Computed values

the gas-phase dissociation Mo(MeCp)(CO)2 → Mo(CO)2 + MeCp | B2GP-PLYP-D3(BJ)//ωB97X-D3(BJ) (remark: not checked against measurements; a ground state's spin is unsure) | bond dissociation energy at 0 K 4.61 eV
otherwise hydrogen-covered silicon (110) face, band of the bend of SiH bonded to Si (mixed with the bend of SiH bonded to three Si; one mode per cell) at the reacting site after the step SiH2CH3* → SiH* + CH4(g) (at two bonded surface atoms (Si-SiH2CH3 and Si-H)), 1.3 nm² cell | DFT (PBEsol) (remark: the product may have lower forms) | harmonic wavenumber 584 cm-1
clean W(110) compared with amorphous SiO2 with an OH density of 4.1 nm⁻², initial uptake of tricarbonyl(trimethylenemethane)ruthenium after the inhibitor acetylacetone (enol) (100 Pa; a layer with a one-molecule gap in each cell wherever it stays), precursor at 10 Pa | transition-state theory on r²SCAN+rVV10 (no better than guessing on published processes) (remark: this method missed its lab check on sticking probabilities; first steps on ideal surfaces, not a film's selectivity; one patch of a glass that a learned potential made; the limits are for a further step that takes 1 s or no time; the reference surface relaxed to a lower form; the slab has a lower form; this approach missed its lab check on selectivity; uptake on W(110) may be too high) | lower limit of log10 of the uptake rate on W(110) over that on SiO2 (250 °C) 7.3 | lower limit of log10 of the uptake rate on W(110) over that on SiO2 (350 °C) 7.0 | upper limit of log10 of the uptake rate on W(110) over that on SiO2 (250 °C) 8.8 | upper limit of log10 of the uptake rate on W(110) over that on SiO2 (350 °C) 10.3
isolated system of one neutral palladium atom and one neutral silver atom, lowest electronic state found, spin-unrestricted | scalar-relativistic r²SCAN (remark: spin-contaminated, so the true ground state's may differ) | net number of unpaired spins (1.2 Å apart) 1
amorphous oxide with a metal composition of In:Ga:Zn = 1:3:6, O atom (neighbours Ga at 1.90 Å (which has 3 O), Zn at 2.00 Å (4 O), Zn at 2.04 Å (5 O), Zn at 2.04 Å (4 O); 2.76 Å from the defect) at an O vacancy (charge +1; the missing O was bonded to 1 Ga and 3 Zn; nearest metals Ga at 1.6 Å, Zn at 2.0 Å, Zn at 2.0 Å, Zn at 2.6 Å and Zn at 3.5 Å) | LAK on r²SCAN geometries (remark: a learned potential made the glass; this form is never the stable one in HSE06) | net s spin on the atom (in its PAW sphere) 0.005 electrons | net p spin on the atom (in its PAW sphere) 0.050 electrons
amorphous Si3N4 with 4.3 NH2 and 4.3 NH per nm², reaction C2F3O2* + H2O → CF3COOH + OH* at a full inhibitor layer of CF3COOH (bound by CF3COOH + NH2* → C2O2F3* + NH3; 3.4 per nm²), 1.16 nm² cell, gas at 10 Pa | transition-state theory on rev-vdW-DF2//r²SCAN+rVV10 (remark: r2SCAN+rVV10 missed its lab check on layers' densities and losses; a higher saddle may lie on the way; its edge-sharing tetrahedra may be unusually reactive; one patch of a glass that a learned potential made; the slab has a lower form) | Arrhenius activation energy of the reaction from the adsorbed state (250 °C) 0.65 eV | log10 of the rate constant of the reaction from the adsorbed state in s⁻¹ (250 °C) 4.5 | log10 of the reverse rate constant in s⁻¹ (250 °C) 2.8 | log10 of the reaction probability per collision (250 °C) -6.3
gaseous MgH(vinyl)⁻, doublet, anion of: hydrido(vinyl)magnesium | ωB97X-D3(BJ) | Mg-H distance (center to ligand) 1.784 Å | Mg-C distance (center to ligand) 2.146 Å | C-Mg-H angle 120 degrees
isolated system of one neutral carbon atom and one neutral krypton atom, lowest electronic state found, relative to the separate atoms | scalar-relativistic Hartree-Fock (remark: not checked against measurements) | interaction energy (0.125 Å apart) 10191.4 eV | interaction energy (0.15 Å apart) 7345.2 eV | interaction energy (0.2 Å apart) 4227.8 eV | interaction energy (0.25 Å apart) 2716.8 eV | interaction energy (0.3 Å apart) 1867.4 eV | interaction energy (0.35 Å apart) 1293.7 eV